Si2H6 adsorbed on amorphous HfO2 with 6.7 OH per 100 Å² of surface (1.19 nm² supercell) was studied in r2SCAN+rVV10 (remark: one patch of a glass that a learned potential made), where its closest H···Hf contact, H of the molecule to Hf of the surface equals 2.54 Å. Within transition-state theory on ωB97M-V//r2SCAN+rVV10, the reaction Mo(CO)2(NO)* + H2 → MoH(CO)2(NO)* + H* (with that H on an atom that held the fragment) on methylated amorphous SiO2 (a model of SiOCH), with 2.8 Si-CH3 and 1.4 OH per nm², carrying the product of O-H* + Mo(MeCp)(CO)2(NO) → O-Mo(CO)2(NO)* + MeCpH (1.45 nm² slab cell, gas phase at 10 Pa) (remark: not checked against measurements; one patch of a glass that a learned potential made; the product can fall back, so it assumes a further step that takes 1 s; the slab may have a lower form; with estimated vibrations) is found to have a lg(r_net / s⁻¹) per site, competing pathways excluded, T = 150 °C of -19.4, a lg(r_net / s⁻¹) per site, competing pathways excluded, T = 250 °C of -17.9, a lg(r_net / s⁻¹) per site, competing pathways excluded, T = 350 °C of -16.9 and a lg(r_net / s⁻¹) per site, competing pathways excluded, T = 450 °C of -16.2. Within transition-state theory on r2SCAN+rVV10, the reaction Ru(EtCp)2 → C14H17Ru* + H* (by C-H scission, on the surface's metal atoms; Ru(EtCp)2 = bis(ethylcyclopentadienyl)ruthenium) at a full inhibitor layer of 1-octanethiol (bound by OctSH → C8H17S* + ½ H2; 5.6 per nm²), less one molecule per cell, on clean TiN(100) (1.78 nm² slab cell, gas phase at 10 Pa) (remark: not checked against measurements; from a constrained structure, not a true saddle; the reference layer relaxed to a lower form; with estimated vibrations) is found to have an activation energy for reaction out of the adsorbed state from the Arrhenius equation at 250 °C of 2.84 eV, a lg(A/s⁻¹) for the forward reaction of the adsorbed reactant, T = 250 °C of 13.5, a base-10 logarithm of the unimolecular rate constant from the adsorbed state in s⁻¹ at 250 °C of -13.8 and a log10 γ (γ = reaction probability per collision) at 250 °C of -27.7. Within r2SCAN+rVV10, H2 adsorbed on a full inhibitor layer of isopropanol (bound by iPrOH → C3H7O* + ½ H2; 3.4 per nm²) on Cu(111) (clean surface) (1.48 nm² supercell) is found to have a closest H···Cu contact, H of the molecule to Cu of the surface of 2.95 Å and a total Bader charge of the adsorbed molecule of -0.02 e. The reaction [C4H9S]* + Mo(NtBu)2(NMe2)2 → NMe2* + [C4H9S]Mo(NtBu)2(NMe2) (Mo(NtBu)2(NMe2)2 = bis(tert-butylimido)bis(dimethylamido)molybdenum) at a full inhibitor layer of butanethiol (bound by BuSH → C4H9S* + ½ H2; 6.1 per nm²) on W(110) (clean surface) (1.48 nm² slab cell, gas phase at 10 Pa) was studied in transition-state theory on optB88-vdW//r2SCAN+rVV10 (remark: not checked against measurements; an inhibitor lifts off the surface, over an unknown barrier; from a constrained structure, not a true saddle; with estimated vibrations), where its activation energy for reaction out of the adsorbed state from the Arrhenius equation at 250 °C equals 8.32 eV, its base-10 logarithm of the unimolecular rate constant from the adsorbed state in s⁻¹ at 250 °C equals -70.9 and its log10 γ (γ = reaction probability per collision) at 250 °C equals -83.8. Within r2SCAN+rVV10, a full inhibitor layer of aniline (bound by aniline → C6H6N* + ½ H2) on Ru(10-10) (clean surface) (0.92 nm² surface unit cell, packing density 3.3 molecules/nm²) (remark: this form may be reached only by further steps) is found to have a widest opening diameter with the most weakly bound molecule removed of 3.5 Å, a θ_vdW of 0.98, a maximum pinhole diameter of 0.4 Å and an average height of each molecule's highest atom above the surface of 3.7 Å.